DFT (r2SCAN) run on Mg1 Mn1 S4 Zn2 (I-42m, no. 121) finished: electric field gradient Vzz at Mg = -0.34 ×10²¹ V/m², (Vxx − Vyy)/Vzz at the Mg site = 0.00, magnitude of the Mg quadrupole coupling constant = 1.63 MHz, Mg NQR frequency ν_NQR (highest line) = 0.488 MHz, electric field gradient Vzz at Zn = 0.70 ×10²¹ V/m², (Vxx − Vyy)/Vzz at the Zn site = 0.01
DFT (r2SCAN) run on Ca1 Cu1 Sr1 (C2/m, no. 12) finished: electric field gradient Vzz at Sr = 2.00 ×10²¹ V/m², (Vxx − Vyy)/Vzz at the Sr site = 0.34, magnitude of the Sr quadrupole coupling constant = 14.7 MHz, Sr NQR frequency ν_NQR (highest line) = 2.43 MHz, electric field gradient Vzz at Ca = 0.66 ×10²¹ V/m², (Vxx − Vyy)/Vzz at the Ca site = 0.33
DFT (r2SCAN) run on Ga2 Mg1 Ni1 Rh4 (P4/mmm, no. 123) finished: electric field gradient Vzz at Mg = -0.09 ×10²¹ V/m², (Vxx − Vyy)/Vzz at the Mg site = 0.00, magnitude of the Mg quadrupole coupling constant = 0.440 MHz, Mg NQR frequency ν_NQR (highest line) = 0.132 MHz, electric field gradient Vzz at Ni = 1.76 ×10²¹ V/m², (Vxx − Vyy)/Vzz at the Ni site = 0.00
r²SCAN+U+rVV10 run on RbNiI3 (P63/mmc) finished: electric field gradient Vzz at Rb = 1.70 ×10²¹ V/m², (Vxx − Vyy)/Vzz at the Rb site = 0.03, magnitude of the Rb quadrupole coupling constant = 5.48 MHz, Rb NQR frequency ν_NQR (highest line) = 2.74 MHz, electric field gradient Vzz at Ni = 0.50 ×10²¹ V/m², (Vxx − Vyy)/Vzz at the Ni site = 0.27
DFT (r2SCAN) run on Ni1 S1 Se2 Y4 (P2/m, no. 10) finished: electric field gradient Vzz at Ni = -4.55 ×10²¹ V/m², (Vxx − Vyy)/Vzz at the Ni site = 0.72, magnitude of the Ni quadrupole coupling constant = 17.8 MHz, Ni NQR frequency ν_NQR (highest line) = 9.66 MHz, electric field gradient Vzz at S = -1.01 ×10²¹ V/m², (Vxx − Vyy)/Vzz at the S site = 0.78
DFT (r2SCAN) run on Sc1 Se3 Y1 (Pnma, no. 62) finished: electric field gradient Vzz at Y = -6.53 ×10²¹ V/m², (Vxx − Vyy)/Vzz at the Y site = 0.61, electric field gradient Vzz at Sc = -1.31 ×10²¹ V/m², (Vxx − Vyy)/Vzz at the Sc site = 0.84, magnitude of the Sc quadrupole coupling constant = 6.95 MHz, Sc NQR frequency ν_NQR (highest line) = 1.37 MHz
r²SCAN+U+rVV10 run on Cl6 Mn1 Pb1 Tl2 (P-1, no. 2) finished: electric field gradient Vzz at Tl = -4.57 ×10²¹ V/m², (Vxx − Vyy)/Vzz at the Tl site = 0.58, electric field gradient Vzz at Pb = 5.51 ×10²¹ V/m², (Vxx − Vyy)/Vzz at the Pb site = 0.50, electric field gradient Vzz at Mn = 0.79 ×10²¹ V/m², (Vxx − Vyy)/Vzz at the Mn site = 0.40
DFT (r2SCAN) run on Ag1 Ba1 Ge1 (Pmma, no. 51) finished: electric field gradient Vzz at Ge = -8.27 ×10²¹ V/m², (Vxx − Vyy)/Vzz at the Ge site = 0.67, magnitude of the Ge quadrupole coupling constant = 39.2 MHz, Ge NQR frequency ν_NQR (highest line) = 6.29 MHz
DFT (r2SCAN) run on As2 Pt1 Zr6 (P-62m, no. 189) finished: electric field gradient Vzz at As = 0.07 ×10²¹ V/m², (Vxx − Vyy)/Vzz at the As site = 0.00, magnitude of the As quadrupole coupling constant = 0.536 MHz, As NQR frequency ν_NQR (highest line) = 0.268 MHz
r²SCAN+rVV10 run on Gd1 P2 Rb1 S6 (P-1, no. 2) finished: electric field gradient Vzz at Rb = 1.86 ×10²¹ V/m², (Vxx − Vyy)/Vzz at the Rb site = 0.86, magnitude of the Rb quadrupole coupling constant = 6.02 MHz, Rb NQR frequency ν_NQR (highest line) = 3.36 MHz, electric field gradient Vzz at Gd = 9.36 ×10²¹ V/m², (Vxx − Vyy)/Vzz at the Gd site = 0.51
DFT (r2SCAN) run on Ac1 Ge1 O6 Ru1 (P-31c, no. 163) finished: electric field gradient Vzz at Ac = -29.7 ×10²¹ V/m², (Vxx − Vyy)/Vzz at the Ac site = 0.01, electric field gradient Vzz at Ge = 0.69 ×10²¹ V/m², (Vxx − Vyy)/Vzz at the Ge site = 0.21, magnitude of the Ge quadrupole coupling constant = 3.29 MHz, Ge NQR frequency ν_NQR (highest line) = 0.546 MHz
DFT (r2SCAN) run on Ti2GaAl6 (C2/m) finished: electric field gradient Vzz at Ti = -2.31 ×10²¹ V/m², (Vxx − Vyy)/Vzz at the Ti site = 0.55, magnitude of the Ti quadrupole coupling constant = 13.8 MHz, Ti NQR frequency ν_NQR (highest line) = 2.86 MHz, electric field gradient Vzz at Ga = 9.71 ×10²¹ V/m², (Vxx − Vyy)/Vzz at the Ga site = 0.11